{"formula": "orthorhombic Si2CN4", "sg": "Aea2, orthorhombic", "case": "Mo replacing C", "xc": "r2SCAN", "molybdenum Bader net charge at a total defect charge of +2 [e]": 2.20, "molybdenum Bader net charge at a total defect charge of +1 [e]": 1.98, "molybdenum Bader net charge at a total defect charge of 0 [e]": 1.66, "molybdenum Bader net charge at a total defect charge of -1 [e]": 1.83, "molybdenum Bader net charge at a total defect charge of -2 [e]": 2.03, "molybdenum Bader net charge at a total defect charge of -3 [e]": 1.88}
{"formula": "cubic ordered Ga0.875Al0.125As", "sg": "F-43m, cubic", "case": "Mo replacing Al, chemically ordered alloy", "xc": "r2SCAN", "remark": "this charge state isn't settled", "molybdenum Bader net charge at a total defect charge of 0 [e]": 0.87}